Calculated properties

We ran r2SCAN + SOC on electrons in SiTeS in P21/c and found that its thermoelectric power at 900 K and a carrier density of 1e+18 cm⁻³ is -710 uV/K, its thermoelectric power at 900 K and a carrier density of 1e+19 cm⁻³ is -512 uV/K, its thermoelectric power at 900 K and a carrier density of 1e+20 cm⁻³ is -314 uV/K and its thermoelectric power at 900 K and a carrier density of 1e+21 cm⁻³ is -131 uV/K.
We ran r2SCAN on K2PbO3 in Cmc21 and found that its Kurtz–Perry effective second-harmonic generation coefficient dKP is 4.31 pm/V, its d_max for E(2ω) ∥ E(ω) is 7.15 pm/V and its Miller coefficient is 0.301 pm/V.
When MgTe6O13 in R-3 (at 300 K) is calculated with r2SCAN, the grain-interior phonon thermal conductivity parallel to a at 100 nm grain size is 1.4 W/m·K, the lattice thermal conductivity κL of an individual 100 nm crystallite along the b axis is 1.4 W/m·K and the κL along c in a single 100 nm grain is 1.2 W/m·K.
When Bi2TeS2 in R3m is calculated with r2SCAN and r2SCAN+rVV10, the refractive index n⊥ for polarisation normal to c is 4.160 and the index of refraction for c-polarized light is 3.221.